Simulation summary

HSE gives Al_Zr in W(001)/o-Hf₀.₅Zr₀.₅O₂/W(001) (7.5×10¹³ defects/cm² in orthorhombic Hf₀.₅Zr₀.₅O₂, on a site with 7 O neighbors, 8.0 Å from the electrode's surface plane at interface 2) (remark: one site in one model) a formal charge state of the defect at the electrode's E_F of -1 e, a defect-induced gain in Bader electrons of the electrode of -0.23, a distance from the Al atom to its nearest bonded neighbour, O of 1.92 Å and a net Bader charge of the Al atom of 2.59 e. GGA-PBEsol predicts that Mo6/Al(111) (unreacted adsorbed state) (remark: the same calculation in r2SCAN+rVV10 missed its lab check; rests on an intact structure that is metastable against reacting with the surface) has an energy of the heaped or upright form less the flat-lying form of -0.51 eV. detailed balance with unit sticking on r²SCAN+rVV10//rev-vdW-DF2 predicts that MoOF₃_ads on molybdenum (110) (remark: the same calculation in rev-vdW-DF2 missed its lab check on binding energies) has a log10 of the desorption rate constant in s⁻¹ at 200 °C of -28.5, a log10 of the desorption rate constant in s⁻¹ at 300 °C of -20.2 and a log10 of the desorption rate constant in s⁻¹ at 400 °C of -14.4. r²SCAN+rVV10 predicts that a shorted capacitor of tetragonal (P4mm) BaTiO3 (001) between SrO-ended SrRuO3(001) electrodes (17 cation planes thick, ending in TiO2, cubic perovskite SrRuO3 strained to fit the film, abrupt single-domain model, planes counted from the interface that the polarization points away from) (remark: not checked against measurements) has an out-of-plane polar offset Δz(cation–anion) at cation plane 7 of 0.08 Å, an out-of-plane polar offset Δz(cation–anion) at cation plane 8 of 0.07 Å, an out-of-plane polar offset Δz(cation–anion) at cation plane 9 of 0.09 Å, an out-of-plane polar offset Δz(cation–anion) at cation plane 10 of 0.07 Å, an out-of-plane polar offset Δz(cation–anion) at cation plane 11 of 0.08 Å and an out-of-plane polar offset Δz(cation–anion) at cation plane 12 of 0.07 Å. ωB97M-V//ωB97X-D3(BJ) predicts that the unimolecular gas-phase decomposition of the rearranged Ni(O)H monocation to NiH⁺ + O (remark: not checked against measurements) has a dissociation energy (T = 0 K) of 5.09 eV. ωB97M-V/C-PCM//B3LYP-D4 gives Si–N bond cleavage by F⁻ in the silicon nitride cluster model Si(NH₂)₂(OH)-NHSiH₃ in aqueous solution (explicit solvation by 3 further H2O, 1 mol dm⁻³ etchant, by an associative mechanism) (remark: this method missed its lab check) a Gibbs free energy of the reactant complex relative to the separated reactants at 25 °C of 28.7 kJ/mol, a relative Gibbs energy of TS1 (Si-F formation, 25 °C, separated reactants taken as zero) of 53.3 kJ/mol, a free-energy difference at 25 °C (first intermediate, an adduct, minus separated reactants) of 33.9 kJ/mol, a G(TS2) − G(separated reactants) for H transfer at 25 °C of 74.9 kJ/mol, a ΔG of the second intermediate vs. separated reactants (adduct, 25 °C) of 69.0 kJ/mol and a ΔG(TS3, Si–N cleavage + H transfer) vs. separated reactants at 25 °C of 70.3 kJ/mol. HSE06 (partly with r²SCAN force constants) + T-matrix and Boltzmann transport gives W on Al's site in zinc-blende AlP (F-43m) (charge +1, 2 unpaired electrons, no free-carrier scattering) (remark: the same calculation in r2SCAN missed its lab check on dopants that give free carriers; the defect's scattering is probably a little low; leaves out scattering by the defect's spin or reorientation) a defect concentration for a 10% reduction in lattice thermal conductivity at 300 K of 1.4e+18 per cm³ and a defect concentration for a 50% reduction in lattice thermal conductivity at 300 K of 4.1e+19 per cm³. r²SCAN predicts that an O atom (bonded to 2 Ga and 1 Zn; 2.50 Å from the defect) at interstitial H (charge -1; as a hydroxyl; nearest metals Zn at 2.5 Å, In at 2.8 Å, Ga at 2.9 Å, In at 2.9 Å and Ga at 3.5 Å) in amorphous InGaZnO4 of low density (4.75 g/cm³) (remark: such values missed their lab check; a learned potential made the glass; it may ionize in a larger cell; metals trap two of the electrons, and in HSE06 such forms are almost never as stable as charge +1; includes a lasting rearrangement of the glass) has a ¹⁷O quadrupole coupling C_Q (eQV_zz/h) of 3.41 MHz and a quadrupole asymmetry parameter η of 0.66. transition-state theory on rev-vdW-DF2//r²SCAN+rVV10 gives (tert-butylimido)tris(dimethylamido)tantalum adsorbed on a full inhibitor layer of (dimethylamino)trimethylsilane (bound by SiMe3(NMe2) → SiC5H14N* + ½ H2; 1.9 per nm²) on clean ruthenium (0001) surface (10 Pa gas pressure, 1.57 nm² cell) (remark: not checked against measurements; with estimated vibrations) a lg θ_eq for molecular adsorption at 250 °C, with no reactions considered of -15.2. RPBE//rev-vdW-DF2 predicts that RhCp(CO)2 adsorbed on Rh(111) precovered with 5.7 CO per nm² (1.57 nm² of surface per periodic cell) (remark: the same calculation in rev-vdW-DF2 missed its lab check on clean surfaces) has a surface binding energy of the adsorbate, E_b (negative if bound) of -1.11 eV. r²SCAN+rVV10 predicts that tetragonal (P42/nmc) Hf0.5Zr0.5O2 with Ni on 9.38% of the cation sites and compensating vacancies on 4.69% of the O sites (stress-free, one quasi-random Zr15Hf14Ni3O61 cell) (remark: not checked against measurements; the tetragonal cell is distorted, and is tetragonal only on average) has a smallest of the three pseudocubic lattice parameters of 5.051 Å, an intermediate pseudocubic lattice parameter of 5.056 Å and a longest pseudocubic axis of 5.120 Å. transition-state theory on rev-vdW-DF2//r²SCAN+rVV10 gives the reaction C3H9Si* + H2 → C3H10Si + H* at a full inhibitor layer of (dimethylamino)trimethylsilane (bound by SiMe3(NMe2) + H* → SiC3H9* + C2H7N; 2.7 per nm²) on amorphous WO₃ surface bearing 4.1 OH groups per square nanometer, a model of the native oxide on W metal (10 Pa gas pressure, 1.46 nm² cell) (remark: r2SCAN+rVV10 missed its lab check on layers' densities and losses; a higher saddle may lie on the way; one patch of a glass that a learned potential made) an activation energy for reaction out of the adsorbed state from the Arrhenius equation at 250 °C of 2.24 eV, a decadic logarithm of the rate coefficient in s⁻¹ for reaction out of the adsorbed state at 250 °C of -10.5, a log10 of the rate constant of the reverse reaction in s⁻¹ at 250 °C of 2.4 and a log10 γ (γ = reaction probability per collision) at 250 °C of -23.5. rev-vdW-DF2 predicts that the reaction Co(CH2CHCH2)(CO)3(g) + 2 SiH4(g) → CoSi2(s) + 3/4 CH3CHCH2(g) + 3/8 C2H4(g) + 3 CO(g) + 7/2 H2(g) (remark: this method missed its lab check, putting depositions too far uphill) has a reaction energy (electronic) of 0.42 eV, a ΔG_rxn (200 °C, each gas at 1 bar) of -2.59 eV, a ΔG_rxn (300 °C, each gas at 1 bar) of -3.17 eV and a ΔG_rxn (400 °C, each gas at 1 bar) of -3.76 eV. r²SCAN predicts that Ru_V in AlV₂C (P6₃/mmc, #194) has a magnetic moment on the Ru atom of 0.0 Bohr magnetons, an Ω_rel of 1.2 Å^3, a closest Ru-C contact of 2.10 Å and a closest Ru-Al contact of 2.63 Å. GGA-PBEsol gives an isolated Mo adatom on Cu(100) covered with 0.25 ML of N (remark: the same calculation in r2SCAN+rVV10 missed its lab check on metal adatoms; the adatom is metastable, as it's lower once it enters or rearranges the surface; the added element's arrangement is assumed) an adatom binding energy relative to the free atom (negative = bound) of -5.736 eV. ωB97M-V//ωB97X-D3(BJ) predicts that C₆F₁₄⁺(g) → CF₃CFCF₂CF₂CF₂CF₃⁺(g, rearranged) + F(g) (parent molecule: perfluorohexane) (remark: not checked against measurements) has a dissociation energy (T = 0 K) of 2.53 eV.